{"compound": "MnCoNi14", "space_group": "Amm2", "system": "-2.4% uniaxial strain along [010]", "method": "HSE06", "density of states within about 0.4 eV of the Fermi level [states/eV per atom]": 0.305, "spin polarisation near the Fermi level [%]": -26.11, "largest spin moment on one atom [μB]": 3.808}
{"compound": "Mn-Co-Zn compound Mn2CoZn", "space_group": "#216", "method": "M06-SX", "remark": "not the ground state", "magnetic moment [μB per atom]": 2.6}